First-principles data

Q: What does HSE06 ΔSCF on r2SCAN geometries give for a nearest-neighbor v$_\text{As}$–Mg$_\text{Ga}$ pair in GaAs (charge 0, atom: As with 3 Ga at 2.42 to 2.44 Å and 1 Mg at 2.60 Å, 2.6 Å from the defect) (remark: such values missed their lab check; one k-point can split like atoms by about 0.3 eV)?
A: The As 3d XPS chemical shift relative to the defect-free host is -0.46 eV.

Task: estimate the PBEsol ΔSCF on r2SCAN geometries result for the Hg$_\text{Ga}$ defect in CuAu-I ordered InGaAs$_{2}$ (In and Ga in alternate (001) planes (the real alloy is mostly random), charge -1, atom: As with 1 Ga at 2.42 Å, 2 In at 2.59 Å and 1 Hg at 2.63 Å, 2.6 Å from the defect) (remark: such values missed their lab check; one k-point can split like atoms by about 0.3 eV).
Answer: As 3d XPS chemical shift relative to the defect-free host -0.45 eV

Task: estimate the PBEsol ΔSCF on r2SCAN geometries result for a nearest-neighbor H$_\text{i}$–As$_\text{B}$ pair in cubic BAs (charge -1, atom: As with 3 B at 2.03 to 2.05 Å and 1 As at 2.59 Å, bonded to the defect's own As) (remark: such values missed their lab check; one k-point can split like atoms by about 0.3 eV; less sure, as charge may have moved towards the hole).
Answer: As 3d XPS chemical shift relative to the defect-free host -1.12 eV

Task: estimate the HSE06 ΔSCF result for an As atom (bonded to 1 O at 1.79 Å, 1 Ga at 2.56 Å and 1 In at 2.70 Å; bonded to the added O; 0.9 Å into the In0.5Ga0.5As from the interface) at an As dangling bond (backed by one As, one Ga and one In) with O in place of the As (charge 0; 1.5 Å into the In0.5Ga0.5As from the interface) in a stack of As-terminated In$_{0.5}$Ga$_{0.5}$As(001)/Al$_{2}$O$_{3}$ heterostructure (remark: atoms' shifts narrowly missed their lab check; one small model of the interface; the alloy is an ordered stand-in).
Answer: XPS binding-energy shift of As 3d from the same atom's defect-free value 0.25 eV

Q: What does r2SCAN ΔSCF give for a nearest-neighbor Be$_\text{i}$–As$_\text{N}$ pair in GaN (charge +2, atom: As with 4 Ga at 2.26 to 2.28 Å and 1 Be at 2.90 Å, part of the defect) (remark: such values missed their lab check)?
A: The As 3d BE shift referenced to the arsenic-on-gallium defect with charge +2 is -4.24 eV, the initial-state component of the As 3d XPS chemical shift, referenced to arsenic substituting for gallium in the +2 charge state is -4.28 eV and the core-hole screening contribution to the As 3d binding-energy shift with respect to substitutional As_Ga with charge +2 is 0.04 eV.